## cubic cesium lead fluoride
GGA-PBE results
hole mass (harmonic mean over directions): 0.378 m_e

## Pb₃ZrTi₂O₉ [Pmm2], +0.75% [100] uniaxial strain
GGA-PBEsol results
remark: doubtful
hole mass (harmonic mean over directions): 0.504 m_e

## WO₃ (tungsten trioxide) [P4̄2₁m]
GGA-PBE results
remark: doubtful
hole mass (harmonic mean over directions): 1.726 m_e

## AlGaO3 [Pnma]
GGA-PBEsol results
hole mass (harmonic mean over directions): 1.620 m_e

## cubic Li3Bi [Fm-3m], -2.25% uniaxial strain along [111], other dimensions held
PBE+D3(BJ) results
remark: doubtful: the gap is so narrow that the bands may be inverted
hole mass (harmonic mean over directions): 0.181 m_e

## GeSi4 [R3m]
GGA-PBEsol results
hole mass (harmonic mean over directions): 0.189 m_e

## ZnCdGaAl₃O₈ [R3m], +1.5% biaxial (0001) strain at constant perpendicular cell length
DFT-LDA results
hole mass (harmonic mean over directions): 1.607 m_e

## LaYAl₂O₆ [P4/mmm], shear strain of +1.5% between the [110] and [001] directions
GGA-PBEsol results
hole mass (harmonic mean over directions): 0.840 m_e

## Cs₂Pb₂Br₃I₃ [Pmmm], at a pressure of 1 GPa
GGA-PBE results
hole mass (harmonic mean over directions): 0.097 m_e

## TiSiC₂ [P3m1]
r²SCAN+rVV10 results
remark: doubtful
hole mass (harmonic mean over directions): 1.040 m_e

## W₂Mo₂S₃Se₅ [P3m1]
GFN1-xTB (tight binding) results
remark: doubtful
hole mass (harmonic mean over directions): 0.889 m_e

## Cd4SeTe3 [P3m1], +2% biaxial strain in the (0001) plane, other dimensions held
GGA-PBEsol results
hole mass (harmonic mean over directions): 0.119 m_e
energy relative to the unstrained cell: 6.900 meV/atom
mean in-plane stress, positive in tension: 1.803 GPa

## Zr₃TiSe₈ [Pmm2]
PBE+U results
hole mass (harmonic mean over directions): 0.292 m_e

## Ge2ZrSnO6 [R3m], +1% biaxial strain in the (10-10) plane
LAK results
remark: doubtful
hole mass (harmonic mean over directions): 2.231 m_e

## 3C-silicon carbide [F4̄3m], biaxially strained by +3% in the (111) plane
GGA-PBEsol results
hole mass (harmonic mean over directions): 0.498 m_e
measured: unstrained SiC (3C, F-43m): hole mass 0.45 m_e

## Al₅BN₆ [P3m1], at a pressure of 10 GPa
r2SCAN meta-GGA results
hole mass (harmonic mean over directions): 0.864 m_e

## Cd2Mg2ZnTe5 [R3m]
DFT-LDA results
hole mass (harmonic mean over directions): 0.228 m_e

## Sr₂BiNbO₆ [Amm2]
GGA-PBE results
remark: doubtful
hole mass (harmonic mean over directions): 2.500 m_e

## tetragonal lead titanate, biaxially strained by +1.6% in the (110) plane
GGA-PBEsol results
hole mass (harmonic mean over directions): 0.505 m_e
energy relative to the unstrained cell: 3.632 meV/atom
mean in-plane stress, positive in tension: 2.874 GPa

## CsRbPdBr5Cl [Imm2]
rSCAN results
remark: doubtful
hole mass (harmonic mean over directions): 1.193 m_e

## TlGeI₃ [Cmcm]
GGA-PBE results
hole mass (harmonic mean over directions): 0.490 m_e

## Ge₃Si₃N₈ [R3]
GGA-PBE results
remark: doubtful
hole mass (harmonic mean over directions): 1.545 m_e

## alpha-HGaO₂
r2SCAN meta-GGA results
remark: doubtful
hole mass (harmonic mean over directions): 2.707 m_e

## In2Ga6Te3Se5 [P3m1], at 0.5 GPa
vdW-DF-cx results
remark: doubtful: the gap is so narrow that the bands may be inverted
hole mass (harmonic mean over directions): 0.096 m_e